Computed values

Pd3CuGa2 (space group P4/mmm), Cu-site Pt, 1 of 4 replaced | SevenNet-0 (machine-learned potential) | substitutional energy -0.09 eV
In3Ga4P6As (space group Imm2), P-site Si (site 3 of 6), 1 of 12 replaced | HSE06 hybrid DFT (remark: doubtful: it includes the strain energy of another functional's geometry) | substitutional energy 2.14 eV
Ag7Al3 (space group P-1), Al-site Sn (next to 12 Ag), 1 of 9 replaced | r2SCAN+SOC (remark: doubtful: it includes the strain energy of another functional's geometry) | substitutional energy 0.45 eV
CaAuZn3 (space group C2/c), Au-site Cd, 1 of 6 replaced | DFT (PBEsol) | substitutional energy 0.97 eV
InGa2AlAs4 (space group P-42m), In-site Mg, 1 of 4 replaced | HSE06 hybrid DFT (remark: doubtful: it includes the strain energy of another functional's geometry) | substitutional energy 0.52 eV
TlSe-type InTe, In-site Hf (10-fold site), 1 of 16 replaced | AM05 (remark: doubtful: it includes the strain energy of another functional's geometry) | substitutional energy 0.56 eV
Nb2Fe3Co (space group R-3m), Ni substituting for Co, 1 in 4 | r2SCAN meta-GGA | substitutional energy 0.24 eV
CaMnF6 (space group R-3), Ca-site Cu, 1 of 4 replaced | HSE06 hybrid DFT (remark: doubtful: it includes the strain energy of another functional's geometry) | substitutional energy 7.70 eV
Ni6ZnAl8 (space group R-3), Al-site Cd (11-fold site), 1 of 16 replaced | HSE06 hybrid DFT | substitutional energy 1.57 eV
hexagonal Ga2S3 (space group P61), Ga-site Na (site 2 of 2), 1 of 12 replaced | DFT (PBEsol) | substitutional energy 0.56 eV
Y3Sb2Se (space group P-3m1), P substituting for Se, 1 in 4 | DFT (PBEsol) | substitutional energy 0.28 eV
Ir7Co (space group Fm-3m), Co-site Cu, 1 of 4 replaced | MACE-MPA-0 (machine-learned potential) | substitutional energy 0.41 eV
Rb3MgH5 (space group I4/mcm), Sb substituting for Mg, 1 in 4 | DFT (PBEsol) | substitutional energy 2.41 eV
ScTi2Fe3 (space group P4/mmm), V substituting for Ti, 1 in 8 | HSE06 hybrid DFT | substitutional energy 0.25 eV
TaOCl2Br (space group C2/m), Te substituting for Cl (2-fold site), 1 in 12 | r2SCAN+rVV10 | substitutional energy 2.93 eV
AgNCO (space group R-3), Ga substituting for Ag, 1 in 6 | vdW-DF-cx (remark: doubtful: it includes the strain energy of another functional's geometry) | substitutional energy 0.11 eV